Crystal & Case & Theory & Remark & Result \\
\hline
one added water molecule (whole or as two hydroxyls) in amorphous Ga-Zn oxide (Ga:Zn = 2:1) & at a site beside a void where it rests at charge 0 as two hydroxyls, with O bonded to Zn at 1.98 Å, Zn at 2.31 Å, and O bonded to Ga at 1.91 Å, Zn at 1.98 Å, Fermi level at the conduction band minimum, against water vapour & DFT-HSE06 & a learned potential made the glass; not checked against measurements, and a related check on crystals missed; without dispersion; one site in one model; includes a lasting rearrangement of the glass & defect formation energy, q = 0 -0.34 eV \\
AlMe2Cl adsorbed on bare InP(110) & coverage 0.68 per nm², intact & rev-vdW-DF2//r2SCAN+rVV10 & the same calculation in r2SCAN+rVV10 missed its lab check & energy of adsorption from one-half of an isolated [(CH3)2AlCl]2 molecule -0.97 eV \\
gaseous Ti(NMe2)4(NMe3) & - & PBE0-D3(BJ) & - & dipole moment 0.37 D; energy of the highest occupied molecular orbital -5.74 eV; theoretical HOMO-LUMO energy gap 5.32 eV; vibrational zero-point energy 1175.4 kJ/mol; entropy at 298 K and standard pressure 746 J/(mol K); strongest IR band position (harmonic) 991 cm^-1 \\
clean (111) surface of iridium & C atom (bonded to H, 2 C and Ir; one of 6 alike) of intact adsorbed (1,3-cyclohexadiene)(methylcyclopentadienyl)iridium, coverage = 0.98/nm2 & r2SCAN ΔSCF on r2SCAN+rVV10 geometries & its lab check passed, but had no case like this; partly dissociated, with a bond stretched by over 18% & carbon 1s electron binding energy below the Fermi level after calibration against a single experimental peak 284.48 eV \\